First-principles data

Calculations on an Al_Mg center in MgZrCo₄ in F4̄3m (site fraction 1/4) with HSE06 (remark: doubtful) yield a total spin moment per cell of 25.08 μB. Calculations on a sheet of W3MoS4Te4 in Cm (1 layer) with optB88-vdW yield a cleaving energy of 0.34 J/m². Calculations on H₂HgNCl in Pmma with r2SCAN+D3(BJ) yield a B_0 of 38 GPa. With HSE06, we obtain for a Hg_Ga center (5-fold site) in SrAu₂Ga₂ in Cmme (site fraction 1/12) a substitution energy of 0.48 eV. With PBEsol+D3(BJ), we obtain for the (010) surface of Au3GeSb in P-1 (12.4 Å film) (remark: doubtful: it includes the strain energy of another functional's geometry) a surface energy γ of 1.15 J/m². With HSE06+D3, we obtain for a free-standing 2D crystal of ZrSnSSe₃ in Pm (1-layer-thick film) (remark: doubtful: differences from other cells or methods may come from unequal k-meshes, smearings or other settings) a cleaving energy of 0.21 J/m². With r²SCAN, we obtain for InGa3ScAlN6 in R3 a hole effective mass m_h* harmonically averaged over directions of 0.573 m_e and a mixing energy relative to InGa₃Al₂N₆ and InGa₃Sc₂N₆ in the R3 structure of -0.822 meV atom⁻¹. With r²SCAN, we obtain for a neutral Hf_Zr center (site 2 of 3) in HfZr₃WC₅ in R3m (30-atom cell, μ_i = μ_i(pure element)) (remark: doubtful: the cells may differ in a second way, such as a distortion that only some of them made, so their differences needn't come from the stated change) an energy of formation of -0.22 eV. With r2SCAN+rVV10, we obtain for the (110) surface of CoCu3Al4 in P4/mmm (4.1 Å film) (remark: doubtful) an electron spin polarization in an energy window around E_F of -22.94 %. With HSE06, we obtain for a Sc_La center in La₂CuO₄ (lanthanum cuprate) in Cmce (site fraction 1/8) (remark: doubtful: it includes the strain energy of another functional's geometry) a substitution energy of 0.56 eV. Calculations on a neutral Si-on-Ge antisite (site 8 of 8) in SnGe8Si3 in Pm (24-atom cell) with LDA yield a computed E_gap (HOMO-LUMO) of 0.056 eV. Calculations on Nb substituting for V (next to 1 S and 5 Se) in Mo2V2S5Se3 in Pm (1 in 4) with SG4 (remark: doubtful: it includes the strain energy of another functional's geometry) yield a substitution energy of -0.27 eV. With GGA-PBEsol, we obtain for the (110) surface of HfRuSb in F-43m (8.8 Å film) a surface energy γ of 1.64 J/m². Calculations on a sheet of Ti2VSn2S10 in C2/m (1 layer) with HSEsol yield a computed electronic band gap of 0.81 eV. Calculations on Mg₃Se₂Te (010) in Cc (thickness t = 6.5 Å) with HISS yield a computed electronic band gap of 3.67 eV. With rVV10, we obtain for a free-standing 2D crystal of HfZrS₂Te₂ in C2/m (2-layer stack) a computed electronic band gap of 0.00 eV.